formula; symmetry; system; theory; remark; result
Ag3PTe4; Pmn21, #31; (100) surface, 17.3 Å film; HSE03; -; ionization potential 4.8 eV
wurtzite CdSe; -; (10-10) surface, 7.5 Å film; r2SCAN meta-GGA; -; surface energy 0.3 J/m²
AuAg3; C2/m; neutral Ag vacancy (next to 8 Ag and 4 Au), 36-atom cell; r2SCAN meta-GGA; -; "mean outward shift of the defect site's first shell of neighbours -0.042 Å; largest shift of a host atom 0.065 Å"
RaB2PbO6; R-3; -; DD-PBE0; -; "calculated widest gap near the Fermi level 4.494 eV; calculated gap between filled and empty levels 4.494 eV"
Au5MgSr; I-4m2, #119; (100) surface, 7.1 Å film; HSE12; doubtful: it includes the strain energy of another functional's geometry; surface energy 0.9 J/m²
TaNb4Ga3; C2/c; neutral Ta vacancy, 32-atom cell; r2SCAN meta-GGA; -; "mean outward shift of the defect site's first shell of neighbours -0.089 Å; largest shift of a host atom 0.199 Å"
As2K2PbSn; P3m1, #156; (11-20) surface, 10.5 Å film; GGA-PBEsol; -; electron affinity 3.1 eV
Co4Fe4Ni5; I4/m, #87; (100) surface, 8.9 Å film; GGA-PBEsol; -; "density of states within about 0.2 eV of the Fermi level 1.059 states/eV per atom; spin polarisation near the Fermi level -65.38 %; largest spin moment on one atom 3.083 μB"